Computed values

r2SCAN Berry phase and orbital centroids predicts that the C_B(0,0) C_B(1,0) C_B(1,1) C_B(2,1) C_N(-1,0) C_N(0,-1) C_N(0,0) C_N(1,1) defect complex in hBN at strain ε = (+1%, 0%) has a Stark dipole Δμ of 19.3 D.